| crystal | space group | system | theory | remark | result |
|---|---|---|---|---|---|
| ilmenite-type ZnSnO3 | R-3 | - | WC | - | frequency of the lowest Γ-point optical mode (negative values denote imaginary frequencies) 127.8 cm-1 |
| LaAlBr6 | Fm-3m | - | evGW@r²SCAN | - | calculated minimum direct energy gap 5.767 eV |
| tetragonal YRh2PtB (yttrium rhodium platinum boride) | P4/mmm | - | DFT (r2SCAN) | - | ΔHf -0.91 eV atom⁻¹ |
| Ti2MoZr6N3 | C2/m | -1% uniaxial strain along [010] | DFT-PBEsol | - | DOS near EF (about ±0.4 eV) 0.739 states/eV per atom; E_strained − E_unstrained 0.770 meV/atom; σ (uniaxial, tension positive) -1.282 GPa |
| orthorhombic Ba2Cu3Se5 (barium copper selenide) | Cmmm | - | hybrid DFT (HSE06) | - | calculated E_gap 0.00 eV |
| trigonal ordered InP0.25Sb0.75 | P3m1 | - | mBEEF | - | ΔHf -0.17 eV atom⁻¹ |
| monoclinic Zn2Sn2Bi3As (zinc tin bismuth arsenide) | C2 | - | DFT (LDA) | - | V/N 30.4 Å³/atom |
| B3As2Sb | Imm2 | -2.4% biaxial strain in the (010) plane | r²SCAN+rVV10 | - | calculated E_gap 0.57 eV |
| tetragonal Sr2P (strontium phosphide) | I4_1/amd | - | hybrid DFT (HSE06) | - | ΔHf -0.91 eV atom⁻¹ |
| Pb2HgZn3Te6 | P3m1 | - | optB86b-vdW | doubtful: it includes the strain energy of another functional's geometry | ΔHf -0.23 eV atom⁻¹ |
| tetragonal K3Au2Br (potassium gold bromide) | P4/mmm | - | DFT-PBEsol | doubtful: the gap is so narrow that the bands may be inverted | electron effective mass m* 0.29 m_0 |
| ZnZrNi2 | P4/mmm | - | hybrid DFT (HSE06) | - | DOS near EF (about ±0.2 eV) 0.433 states/eV per atom; average Fermi velocity 5.221 10⁵ m/s; Hill-averaged shear modulus GH 39.91 GPa; polycrystalline Young's modulus (Hill) 109.1 GPa; C11 169.3 GPa; C12 117.5 GPa |
| tetragonal In5Ga2N7 (indium gallium nitride) | I-4m2 | - | DFT-PBEsol | - | V/N 14.2 Å³/atom |
| trigonal Cd3BeSeTe3 | P3m1 | - | PET-OMAD-S+D3(BJ) (machine-learned potential) | without LO-TO splitting | highest-frequency Γ mode without LO–TO splitting 463 cm-1 |
| trigonal ZnSe (zinc selenide) | P3m1 | under biaxial strain of +3% in the (0001) plane | PET-OMAD-S (machine-learned potential) | - | E_strained − E_unstrained 15.22 meV/atom; average in-plane stress (tensile positive) 3.473 GPa |
| monoclinic ordered FrTlI1.5Br0.5 | Pm | ε_[001] = -1%, uniaxial | hybrid DFT (HSE06) | - | distance from thallium to the furthest atom in its first coordination sphere 3.676 angstrom |